Computed values

| formula | symmetry | functional | result |
|---|---|---|---|
| AgAl7 | R-3m | r2SCAN | unscreened Drude ħω_p 8.94 eV; smallest principal value of unscreened ħω_p 8.35 eV; energy of the lowest plasmon mode 15.48 eV; plasmonic quality factor −ε1/ε2 at 633 nm 1.7; αs (opaque sample) 12 %; T_vis of a 10 nm film 9 % |
| ZrNb3In2C2 | P3m1 | r2SCAN | unscreened Drude ħω_p 3.25 eV; smallest principal value of unscreened ħω_p 2.48 eV; energy of the lowest plasmon mode 17.12 eV; αs (opaque sample) 47 %; T_vis of a 10 nm film 23 %; width of the hyperbolic region 0.00 eV |